PBEsol ΔSCF on r²SCAN+rVV10 geometries gives a surface O atom (bonded to 2 Hf, and to Al of the adsorbate; 0.1 Å above the adsorbate-free surface's top heavy atom) beside intact adsorbed AlMe2Cl on clean m-HfO₂(001) (coverage 0.95 per nm²) (remark: its lab check passed, but had no case like this; the surface is metastable, as it has a lower form; a bond of the surface opens) an O 1s BE (vs. E_vac of the adsorbate-free surface, one-point calibration to experiment) of 536.22 eV and an O 1s BE shift from the substrate signal of 0.03 eV.